compound & theory & remark & result \\
\hline
the gas-phase reaction TaCl(NMe2)4 → TaCl(NMe2)3 + NMe2 & CCSD(T)//PBE0-D3(BJ) & not checked against measurements & ΔH_diss(298 K) of the bond 307.0 kJ mol⁻¹ \\
dissociation of adsorbed SiHF2 into SiF2* and H* on Si-terminated NiSi2(111) & harmonic transition-state theory on RPBE//rev-vdW-DF2 & - & log10 of the forward rate coefficient in s⁻¹ at 200 °C 2.7; log10 of the forward rate coefficient in s⁻¹ at 300 °C 4.4; log10 of the forward rate coefficient in s⁻¹ at 400 °C 5.5; 300 °C reverse rate constant per site at unit coverages, log10(k/s⁻¹) 6.6 \\